Computed values

When the Ar_i defect in beta-YF3 is calculated with DFT-r2SCAN, the Bader charge of the Ar atom (defect charge 0) is 0.02 e, the Bader charge of the Ar atom (defect charge -2) is 0.00 e and the Bader charge of the Ar atom (defect charge -4) is -0.01 e. When the Ar_i defect in Al7GaN8 [Cm] (an ordered alloy) is calculated with DFT-r2SCAN, the Bader charge of the Ar atom (defect charge +4) is -0.12 e, the Bader charge of the Ar atom (defect charge +2) is -0.15 e, the Bader charge of the Ar atom (defect charge +1) is -0.12 e and the Bader charge of the Ar atom (defect charge 0) is -0.19 e.